Compound	Method	Remark	Migration barrier of the pair of substitutional Ti and a vacancy on Al sites (along [1-10]) [eV]	Migration barrier of the pair of substitutional Ti and a vacancy on Al sites (along [11-1]) [eV]	Migration barrier of the Ti interstitial or interstitialcy (along [1-10]) [eV]	Migration barrier of the Ti interstitial or interstitialcy (along [11-1]) [eV]
migration of Ti along a Σ3 [1-10](112) symmetric tilt grain boundary in fcc-Al	DFT-PBEsol	the same calculation in r2SCAN missed its lab check	1.14	1.54	0.87	1.16